Computed values

GLLB-SC gives Cd3Mg3SeTe5 [P3m1, no. 156] a CBM effective mass of 0.17 m_e.